Simulation summary

Compound	Symmetry	Case	Theory	Remark	Result
adatom on Mo(110)	-	reaction Mo* + Hacac(g) → Mo(acac)* + 0.5 H2(g) at the added Mo atom (originally bonded to 4 Mo), cell area 1.75 nm²	r2SCAN+rVV10	not checked against measurements; a state may be metastable	ΔE_uptake of the ligand -2.94 eV
a-HfO2 (6.7 OH/nm²)	-	tetrakis(tert-butoxo)hafnium adsorbed on a full inhibitor layer of acetylacetone (enol) (bound by Hacac + OH* → C5H7O2* + H2O; 3.3 per nm²), supercell area 1.19 nm², p_gas = 10 Pa	transition-state theory on r2SCAN+rVV10	not checked against measurements; crowded by its periodic images; one patch of a glass that a learned potential made; with estimated vibrations	log10 of the equilibrium fractional coverage by the intact molecule at 250 °C, ignoring reactions -8.1
fluorine-terminated m-HfO2(-111) with a F surface density of 18.3 nm⁻²	-	reaction Hf* + 4 F* + 2 HBr(g) → Hf vacancy + HfF2Br2(g) + 2 HF(g) at a top Hf atom (originally bonded to already come out onto the surface, 6.3 Å from its site, and has 6 F), 1.31 nm² cell of a rebuilt version of the surface	HSE06-D3(BJ)//r2SCAN+rVV10	r2SCAN+rVV10 missed its lab check on which materials etch; the surface has many rebuilt forms, and lower ones may exist; the surface is metastable, as it has a lower form	overall reaction energy per atom removed 2.86 eV
monoclinic HfO2(010) between Pt(111) electrodes	-	Pt atom (bonded to 9 Pt at 2.69 to 3.02 Å and 2 Hf at 3.13 to 3.29 Å; 0.3 Å outside the electrode's outer plane) in a stack	r2SCAN ΔSCF	atoms' shifts narrowly missed their lab check; one small model of the interface	Pt 4f CLS vs. mean BE inside the electrode -0.15 eV
hexagonal wurtzite GaN(0001) slab between the Ta-terminated (111) surfaces of two TaN electrodes shorted together	-	film: 8 cation layers, single domain, electrodes: rock-salt TaN strained to film	PBEsol with a finer k-mesh on r2SCAN+rVV10 geometries	the same calculation in HSE06 missed its lab check; an interface reacted; a band edge is near the Fermi level in r2SCAN+rVV10, so carriers may spill into the film; in GaN, electron barriers came out too high and hole barriers too low	n-type Schottky barrier with polarisation pointing away from the interface 0.36 eV; electron SBH at the interface on the head side of the polarization vector -0.09 eV; hole SBH at the interface on the tail side of the polarization vector 1.57 eV; Φp (P pointing toward the interface) 2.02 eV
Si(111) covered by 1 ML H (one per top Si atom)	-	etch step (*Si)GeI3 + HCl(g) → *SiH + GeI3Cl(g) (HCl breaking the last Ge-Si back bond), cell area 1.15 nm²	transition-state theory on HSE06-D3(BJ)//r2SCAN+rVV10 with a CCSD(T) cluster correction	r2SCAN+rVV10 missed its lab check on barriers; a lower path may exist	base-10 logarithm of the forward rate per unoccupied site in s⁻¹, from the gas at 1 Torr, 25 °C -41.0; base-10 logarithm of the forward rate per unoccupied site in s⁻¹, from the gas at 1 Torr, 250 °C -22.1; base-10 logarithm of the forward rate per unoccupied site in s⁻¹, from the gas at 1 Torr, 600 °C -11.9; log10 of the rate coefficient in s⁻¹ for crossing the activation barrier from the adsorbed state, 25 °C -35.3; log10 of the rate coefficient in s⁻¹ for crossing the activation barrier from the adsorbed state, 250 °C -15.1
aluminum (Al)	Fm-3m	(111) intrinsic stacking fault, ε∥ = −2% (biaxial, in-plane, tension positive)	RPBE on r2SCAN geometries	not checked against measurements	fault energy per unit area 119 mJ/m²
gaseous EtCOMe	-	name: 2-butanone	ωB97X-D3(BJ)	-	ZPE 3.078 eV
amorphous InGaZnO4	-	In atom (bonded to 6 O; 2.88 Å from the defect) at interstitial H (charge +1; as a hydroxyl; nearest metals In at 2.4 Å, In at 2.7 Å, Zn at 2.8 Å, Ga at 2.8 Å and In at 2.9 Å)	DFT-r2SCAN	such values missed their lab check, which had only other elements; a learned potential made the glass; the sign means little, as η is near 1	nuclear quadrupole interaction constant C_Q(¹¹⁵In) -203 MHz; quadrupole asymmetry parameter η 1
aluminum nitride (AlN)	P6_3mc	N recoil, wurtzite phase, PKA bonded to 4 Al, 192 atoms, T = 0 K, launched ~3° off the direction opposite one of its bonds, 68° off the vector to a bonded neighbor and 106° off the c-axis, aimed to miss the N atom 4.1 Å ahead by 1.4 Å	r2SCAN molecular dynamics	not checked against measurements; from the kinematics of one head-on collision with a free atom	E_min of Xe ions to transfer Ed (any surviving defect) 62.0 eV; knock-on threshold Eth (incident electron energy, any stable defect) 123 keV
gas-phase unimolecular decomposition of the HfOF cation to HfO + F⁺	-	-	ωB97M-V//ωB97X-D3(BJ)	not checked against measurements	D(0 K) 15.39 eV
(Sb + N)-doped rutile TiO2 (8-f.u. cell, 1 Ti replaced with Sb, 1 O replaced with N)	-	lowest-energy configuration found, relaxed at zero stress, space group Imm2, ideal rutile axes a ≤ b, single domain, clamped, 0 K	DFT-PBEsol	the same calculation in r2SCAN+rVV10 missed its lab check; functionals disagree on how polar it is; the cell is polar, so this may be a frozen ferroelectric's response; undoped rutile TiO2 comes out much too soft	lowest principal static k-value 112; intermediate principal static dielectric constant 117; largest principal static dielectric constant 244
tantalum nitride (TaN)	P-6m2	O bound to the N vacancy, O with 6 Ta and 8 N neighbors, including N vacancy formation, chemical potentials from gaseous O2 for O and the pure element for N	r2SCAN+rVV10 on rescaled r2SCAN geometries	not checked against measurements	dissolution energy neglecting zero-point vibrations -0.67 eV; dissolution energy with r2SCAN zero-point correction -0.64 eV
amorphous Si3N4 surface with 4.3 NH2 nm⁻² and 4.3 NH nm⁻²	-	reaction N-H* + Hf(NMe2)4 → N-Hf(NMe2)3* + HNMe2 (Hf(NMe2)4 = tetrakis(dimethylamido)hafnium) at a full inhibitor layer of pivalic acid (bound by tBuCOOH + NH2* → C5H9O2* + NH3; 3.4 per nm²), less one molecule per cell,, supercell area of 1.16 nm²	HSE06-D3(BJ)//r2SCAN+rVV10	not checked against measurements; its edge-sharing tetrahedra may be unusually reactive; one patch of a glass that a learned potential made; the slab has a lower form	ETS − E(separated reactants) 1.84 eV; Ea from the adsorbed state 2.67 eV; transition-state destabilization by the inhibitor (positive if raised), inhibited minus uninhibited surface at their respective best sites 2.77 eV; reaction energy with the products still adsorbed, referenced to the separated reactants 1.38 eV; overall reaction energy, separated reactants to separated products 0.91 eV
the gas-phase reaction Te(OiPr)2 → TeH(OiPr) + Me2CO	-	-	transition-state theory on r2SCAN-D4//PBE0-D3(BJ)	not checked against measurements	lg(k∞/s⁻¹) at T = 200 °C -4.5; lg(k∞/s⁻¹) at T = 300 °C -1.3; lg(k∞/s⁻¹) at T = 400 °C 0.9
silylated α-cristobalite SiO2(101) (OSiMe3 coverage 2.4 nm⁻², OH coverage 2.4 nm⁻²)	-	band of the symmetric Si-C stretch of CH3 bonded to Si (mixed with the motion of the slab's own bonds; 4 modes per cell), simulation cell of 1.6 nm²	r2SCAN+rVV10	such values missed their lab check in r2SCAN+rVV10; one of several forms of this termination; less sure, as it couples to atoms that were held	intensity-weighted mean harmonic frequency 603 cm⁻¹; ω_harm (D in place of H) 547 cm⁻¹
gas-phase reaction HfCp(OH)3 → HfCp(OH)2 + OH	-	-	a collision-limit estimate on PBE0-D3(BJ)	not checked against measurements	log₁₀ of the upper-bound high-pressure-limit rate coefficient in s⁻¹ at 200 °C -37.6; log₁₀ of the upper-bound high-pressure-limit rate coefficient in s⁻¹ at 300 °C -28.1; log₁₀ of the upper-bound high-pressure-limit rate coefficient in s⁻¹ at 400 °C -21.4
NO on the rutile SnO2(110) facet, hydroxylated with 4.7 terminal and 4.7 bridging OH per nm²	-	associative (non-dissociative) adsorption at 0.78 nm⁻²	RPBE-D3//r2SCAN+rVV10	not checked against measurements; the gap nearly closes, so it's sensitive to the cell and method; depends on the slab's thickness	E_slab+ads − E_slab − E_ads,free -0.22 eV
4H-silicon carbide	P6_3mc	B_i defect, total spin moment of 1 μB in the 0 charge state and 0 μB in the -1 charge state	DFT-r2SCAN	one charge is never the lowest (negative U); such values missed their lab check	lattice relaxation energy in charge state 0, starting from the relaxed structure of charge state -1 0.66 eV; electron–phonon coupling strength (Huang–Rhys factor) in charge state 0, from the geometry of charge state -1 18; effective phonon energy ħΩ in charge state 0, along the 0/-1 configuration coordinate 34 meV; lattice relaxation energy in charge state -1, starting from the relaxed structure of charge state 0 0.85 eV; electron–phonon coupling strength (Huang–Rhys factor) in charge state -1, from the geometry of charge state 0 13; effective phonon energy ħΩ in charge state -1, along the 0/-1 configuration coordinate 64 meV
Re2C	P6_3/mmc	r2SCAN-optimized geometry	r2SCAN with spin–orbit coupling	-	average Fermi velocity 8.30 ×10⁵ m/s
GeAsSe	Pnna	Cl_i defect, chemical potentials referenced to the elemental phases	rev-vdW-DF2 with HSE06 band edges	a lower state may be missing; not converged with the cell's size; not checked against measurements	midgap formation energy 0.23 eV; defect charge state q (EF at midgap) 1 e
gas-phase reaction InF2(OH) → InF(OH) + F	-	-	PBE0-D3(BJ)	-	R(In-F_LG) in the reactant, LG = leaving group 1.935 Å; total Wiberg-Mayer bond index to the leaving ligand 0.64; relaxed force constant of the breaking bond 347 N/m; Q_Bader(L), L = leaving ligand, reactant geometry -0.71 e; unrelaxed electronic dissociation energy 429 kJ mol⁻¹
CH on O/Ru(0001) at an O precoverage of 11.8 atoms/nm²	-	A = 1.02 nm²	optB88-vdW//rev-vdW-DF2	the same calculation in rev-vdW-DF2 missed its lab check on clean surfaces	formation energy (reference species: CH4(g), H2(g)) 1.23 eV; ΔE_ads relative to the clean surface (positive = weaker adsorption) 0.75 eV
HfAl	Cmcm	Hf–Al vacancy pair	DFT-r2SCAN	not checked against measurements; a lower path may exist	saddle-point volume minus initial-state volume for a jump along c 1.3 Å³; Vineyard prefactor of the jump rate, c-axis hop 17 THz; modulus of the saddle-point imaginary phonon frequency for c-axis migration 3.6 THz
indium zinc oxide (amorphous, 1 In per 1 Zn)	-	Zn atom (bonded to 4 O; 3.00 Å from the defect) at an O vacancy holding two H (charge +2; as one H on metal and a hydroxyl; the missing O was bonded to 4 In; nearest metals In at 1.9 Å, In at 2.2 Å, In at 2.3 Å, In at 2.3 Å and Zn at 3.5 Å)	DFT-r2SCAN	not checked against measurements; a learned potential made the glass; without the cell's charged background, about 0.2 eV higher per unit of positive charge; with the core hole its sign may differ	Zn 1s binding energy shift without final-state effects, relative to the Zn average in the defect-free film 0.17 eV; change in the atom's initial-state Zn 1s binding energy on introducing the defect 0.01 eV
H-covered GaN(0001), strained by +3.0% in its plane	-	reaction H* + H* → H2(g) (recombinative desorption) at two neighbouring top atoms (Ga-H and Ga-H), H on three top atoms in four, 1.11 nm² cell	r2SCAN+rVV10	not checked against measurements	E_rxn to fully separated products 2.33 eV; pre-desorption reaction energy (to adsorbed products) 2.13 eV; E_des (product) 0.20 eV
amorphous In-Ga-Zn-O (In:Ga:Zn = 2:3:1)	-	H atom (of a hydroxyl; nearest O at 1.000 and 1.75 Å; its O has Ga at 2.01 Å (which has 5 O), Zn at 2.05 Å (5 O), Ga at 2.14 Å (5 O)) at interstitial H (charge -1; as a hydroxyl; nearest metals Zn at 2.5 Å, Ga at 2.5 Å, Ga at 2.6 Å, Ga at 2.8 Å and Ga at 3.2 Å)	HSE06 on r2SCAN geometries	such values missed their lab check, which had only other elements; a learned potential made the glass; metals trap two of the electrons, and in HSE06 such forms are almost never as stable as charge +1	²H C_Q 0.194 MHz; quadrupole asymmetry parameter η 0.03
AuAl2	Fm-3m	interstitial O	RPBE	not checked against measurements	relative formation energy of O (most stable site = 0) under extreme Au-rich conditions, at which a native defect forms at no energy cost 0.00 eV; relative formation energy of O (most stable site = 0) under extreme Al-rich conditions, at which a native defect forms at no energy cost 0.62 eV; formation energy relative to the most stable O site, at the midpoint of the chemical potential range 0.00 eV
cubic diamond (carbon)	-	Al_C defect, total spin moment of 1 μB in the 0 charge state and 0 μB in the -1 charge state	HISS	such values missed their lab check	emission FWHM at 0 K for electron capture in charge state 0 0.47 eV; emission FWHM at 0 K for hole capture in charge state -1 0.41 eV
a-Ga2O3	-	O atom (bonded to 4 Ga; 2.48 Å from the defect) at an O vacancy holding one H (charge -1; as H on metal; the missing O was bonded to 3 Ga; nearest metals Ga at 1.7 Å, Ga at 1.9 Å, Ga at 2.2 Å, Ga at 2.7 Å and Ga at 3.2 Å)	DFT-r2SCAN	not checked against measurements; a learned potential made the glass; metals trap two of the electrons, and in HSE06 such forms are almost never as stable as charge +1; without the cell's charged background, about 0.2 eV higher per unit of positive charge; with the core hole its sign may differ	O 1s binding energy shift without final-state effects, relative to the O average in the defect-free film -0.29 eV; change in the atom's initial-state O 1s binding energy on introducing the defect -0.14 eV
amorphous SiO2 sandwiched between TiN(001) electrodes with 1.7 additional O atoms/nm²	-	model's 24 N atoms bonded to five Ti in the electrode in a stack	PBEsol on r2SCAN geometries	atoms' shifts narrowly missed their lab check; one small model of the interface	mean N 1s XPS binding-energy shift (initial-state approximation, referenced to the mean line position inside the electrode) -0.47 eV; min. initial-state N 1s BE shift vs. the mean BE inside the electrode -0.66 eV; N 1s ΔBE (initial state, max) vs. the electrode-interior average -0.33 eV
ligand-exchange pathway from ZrCl4 + Al(CH3)3 to Zr(CH3)Cl3 + Al(CH3)2Cl in the gas phase	-	-	collision-limit rate theory on r2SCAN-D4//ωB97X-D3(BJ)	not checked against measurements; no saddle was found, and the real rate may be far lower; a second search found a slower path, over a saddle	upper limit to log₁₀ k at 100 °C (high-pressure limit, k in cm³ molecule⁻¹ s⁻¹) -10.4; upper limit to log₁₀ k at 200 °C (high-pressure limit, k in cm³ molecule⁻¹ s⁻¹) -10.0; upper limit to log₁₀ k at 300 °C (high-pressure limit, k in cm³ molecule⁻¹ s⁻¹) -9.8; upper limit to log₁₀ k at 400 °C (high-pressure limit, k in cm³ molecule⁻¹ s⁻¹) -9.6